r2SCAN + Boltzmann transport with a constant mean free path run on post-perovskite NaIrO3, relaxed using the r2SCAN functional, a the shortest axis and b the longest (remark: not checked against measurements) finished: transverse orbital magnetoresistance Δρ/ρ at Bλ = 100 T nm (averaged over three axes) = 1.1 %, transverse orbital magnetoresistance Δρ/ρ at Bλ = 1000 T nm (averaged over three axes) = 32 %, longitudinal orbital magnetoresistance Δρ/ρ at Bℓ = 100 T nm, averaged over three axes = 0.91 %, longitudinal orbital magnetoresistance Δρ/ρ at Bℓ = 1000 T nm, averaged over three axes = 19 %
LAK + Boltzmann transport with a constant mean free path run on LaNiSb (space group P63/mmc), r2SCAN structure (remark: not checked against measurements) finished: transverse orbital magnetoresistance Δρ/ρ at Bλ = 100 T nm (averaged over three axes) = 1.4 %, transverse orbital magnetoresistance Δρ/ρ at Bλ = 1000 T nm (averaged over three axes) = 49 %, longitudinal orbital magnetoresistance Δρ/ρ at Bℓ = 100 T nm, averaged over three axes = 0.053 %, longitudinal orbital magnetoresistance Δρ/ρ at Bℓ = 1000 T nm, averaged over three axes = 0.94 %
r2SCAN + Boltzmann transport with a constant mean free path run on CaAu2Si2 (space group I4/mmm), geometry optimized at the r²SCAN level (remark: not checked against measurements) finished: transverse orbital magnetoresistance Δρ/ρ at Bλ = 100 T nm (averaged over three axes) = 0.57 %, transverse orbital magnetoresistance Δρ/ρ at Bλ = 1000 T nm (averaged over three axes) = 19 %, longitudinal orbital magnetoresistance Δρ/ρ at Bℓ = 100 T nm, averaged over three axes = 0.25 %, longitudinal orbital magnetoresistance Δρ/ρ at Bℓ = 1000 T nm, averaged over three axes = 11 %
HSE06 + Boltzmann transport with a constant mean free path run on NiRhP (space group P-62m), r2SCAN structure (remark: not checked against measurements) finished: transverse orbital magnetoresistance Δρ/ρ at Bλ = 100 T nm (averaged over three axes) = 0.99 %, transverse orbital magnetoresistance Δρ/ρ at Bλ = 1000 T nm (averaged over three axes) = 43 %, longitudinal orbital magnetoresistance Δρ/ρ at Bℓ = 100 T nm, averaged over three axes = 0.23 %, longitudinal orbital magnetoresistance Δρ/ρ at Bℓ = 1000 T nm, averaged over three axes = 6.6 %
PBEsol + Boltzmann transport with a constant mean free path run on B2 PdCu, geometry optimized at the r²SCAN level (remark: not checked against measurements) finished: transverse orbital magnetoresistance Δρ/ρ at Bλ = 100 T nm (averaged over three axes) = 1.8 %, transverse orbital magnetoresistance Δρ/ρ at Bλ = 1000 T nm (averaged over three axes) = 33 %, longitudinal orbital magnetoresistance Δρ/ρ at Bℓ = 100 T nm, averaged over three axes = 0.87 %, longitudinal orbital magnetoresistance Δρ/ρ at Bℓ = 1000 T nm, averaged over three axes = 12 %
r2SCAN + Boltzmann transport with a constant mean free path run on Na5Sn2 (space group R-3m), geometry optimized at the r²SCAN level (remark: not checked against measurements) finished: transverse orbital magnetoresistance Δρ/ρ at Bλ = 100 T nm (averaged over three axes) = 0.46 %, transverse orbital magnetoresistance Δρ/ρ at Bλ = 1000 T nm (averaged over three axes) = 23 %, longitudinal orbital magnetoresistance Δρ/ρ at Bℓ = 100 T nm, averaged over three axes = 0.28 %, longitudinal orbital magnetoresistance Δρ/ρ at Bℓ = 1000 T nm, averaged over three axes = 15 %
r2SCAN + SOC + Boltzmann transport with a constant mean free path run on ScNi4As2 (space group P42/mnm), r2SCAN structure (remark: not checked against measurements) finished: transverse orbital magnetoresistance Δρ/ρ at Bλ = 100 T nm (averaged over three axes) = 3.5 %, transverse orbital magnetoresistance Δρ/ρ at Bλ = 1000 T nm (averaged over three axes) = 62 %, longitudinal orbital magnetoresistance Δρ/ρ at Bℓ = 100 T nm, averaged over three axes = 1.3 %, longitudinal orbital magnetoresistance Δρ/ρ at Bℓ = 1000 T nm, averaged over three axes = 16 %
LAK + Boltzmann transport with a constant mean free path run on Y5Ni2Bi (space group I4/mcm), geometry optimized at the r²SCAN level (remark: not checked against measurements) finished: transverse orbital magnetoresistance Δρ/ρ at Bλ = 100 T nm (averaged over three axes) = 5.9 %, transverse orbital magnetoresistance Δρ/ρ at Bλ = 1000 T nm (averaged over three axes) = 120 %, longitudinal orbital magnetoresistance Δρ/ρ at Bℓ = 100 T nm, averaged over three axes = 3.3 %, longitudinal orbital magnetoresistance Δρ/ρ at Bℓ = 1000 T nm, averaged over three axes = 35 %